DFT results

Compound; System; Theory; Remark; Migration barrier of the pair of substitutional Pd and a vacancy on Cu sites (along [-101]) [eV]; Migration barrier of the pair of substitutional Pd and a vacancy on Cu sites (along [1-21]) [eV]
diffusion of Pd along the coincidence interface between Cu(111) and Ti-terminated TiN(111); matched at 4:3 surface cells, rotated by 30°, TiN strained by -2.4% and -2.4%; RPBE; "the same calculation in r2SCAN missed its lab check; an idealized interface"; 0.53; 0.53